Computed values

Q: What does DFT-PBE give for the (11-20) surface of MgSnN2 in P3m1 (6.9 Å film)?
A: The surface energy is 1.25 J/m².

Task: estimate the DFT (LDA) result for α-mercurous molybdate.
Answer: hole mass (harmonic mean over directions) 0.522 m_e